Simulation summary

Within transition-state theory on ωB97M-V//r2SCAN+rVV10, the reaction O-H* + Ru(PhEt)(Et-chd) → O-Ru(PhEt)(Et-chd·H)* (Ru(PhEt)(Et-chd) = (1-ethyl-1,4-cyclohexadiene)(ethylbenzene)ruthenium) at a full inhibitor layer of (dimethylamino)trimethylsilane (bound by SiMe3(NMe2) + H* → SiC3H9* + C2H7N; 2.8 per nm²) on amorphous SiO$_2$ with 4.1 OH/nm² (1.45 nm² cell, gas at 10 Pa) (remark: not checked against measurements; a higher saddle may lie on the way; a spectator ligand has slipped on or left its metal; an unconfirmed saddle; crowded by its periodic images; one patch of a glass that a learned potential made; the product can fall back, so it assumes a further step that takes 1 s; the slab has a lower form; with estimated vibrations) is found to have a common logarithm of the net per-site reaction rate in s⁻¹ at 150 °C, competition from other reactions ignored of -40.3, a common logarithm of the net per-site reaction rate in s⁻¹ at 250 °C, competition from other reactions ignored of -35.8 and a common logarithm of the net per-site reaction rate in s⁻¹ at 350 °C, competition from other reactions ignored of -32.7.